Computed values

gaseous InMe3(NMe3)⁺, doublet, cation of: trimethyl(trimethylamine)indium; ωB97X-D3(BJ); shortest In-C distance (center to ligand): 2.114 Å; longest In-C distance (center to ligand): 2.610 Å; In-N distance: 2.298 Å; smallest C-In-C angle: 95 degrees; largest C-In-C angle: 150 degrees; smallest C-In-N angle: 97 degrees
gaseous InMe(nBu)⁺, singlet, cation of: butyl(methyl)indium; ωB97X-D3(BJ); shortest In-C distance (center to ligand): 2.083 Å; longest In-C distance (center to ligand): 2.093 Å; C-In-C angle: 177 degrees
gaseous InMe3(SMe2)⁺, doublet, cation of: (dimethyl sulfide)trimethylindium; ωB97X-D3(BJ); shortest In-C distance (center to ligand): 2.112 Å; longest In-C distance (center to ligand): 2.602 Å; In-S distance: 2.623 Å; smallest C-In-C angle: 96 degrees; largest C-In-C angle: 152 degrees; smallest C-In-S angle: 91 degrees
gaseous InMe3(CO)⁻, doublet, anion of: carbonyltrimethylindium; ωB97X-D3(BJ); shortest In-C distance (center to ligand): 2.203 Å; longest In-C distance (center to ligand): 2.329 Å; smallest C-In-C angle: 104 degrees; largest C-In-C angle: 113 degrees
gaseous In(C5Me5)⁻, doublet, anion of: (pentamethylcyclopentadienyl)indium; ωB97X-D3(BJ) (remark: the ion is at best metastable); shortest In-C distance (center to ligand): 2.871 Å; longest In-C distance (center to ligand): 2.975 Å
gaseous In(C5Me5)Me⁺, singlet, cation of: methyl(pentamethylcyclopentadienyl)indium; ωB97X-D3(BJ); shortest In-C distance (center to ligand): 2.092 Å; longest In-C distance (center to ligand): 2.348 Å; C-In-C5Me5 angle: 179 degrees
gaseous In(allyl)Me⁺, singlet, cation of: (allyl)(methyl)indium; ωB97X-D3(BJ); shortest In-C distance (center to ligand): 2.085 Å; longest In-C distance (center to ligand): 3.602 Å; C-In-allyl angle: 146 degrees